Calculated properties

crystal & method & remark & W-Cl distance in the transition state (breaking bond) [Å] & magnitude of the transition state's imaginary frequency (rigid slab) [cm-1] & net Bader charge on the adsorbate in the transition state [e] & zero-point correction to the forward barrier [eV] \\
\hline
WCl4* dissociation to WCl3* + Cl* at the (110) surface of tungsten & rev-vdW-DF2 & further bonds break past the saddle & 2.79 & 79 & -1.52 & -0.01 \\